Compound & Symmetry & Case & Theory & Net magnetic moment [μB per atom] & measured \\
\hline
Ni$_2$NF & R3m & - & PBE+U & 0.76 & - \\
calcite-type iron borate & - & - & r2SCAN & 0.00 & - \\
Mn$_2$BiAs & P-6m2 & - & r2SCAN & 1.71 & - \\
CaCu5-type LaCo$_5$ & - & external pressure of 9 GPa & PBEsol & 1.08 & LaCo5 (CaCu5 type, P6/mmm) at ambient pressure: saturation moment per atom = 1.18 μB (4.2 K) \\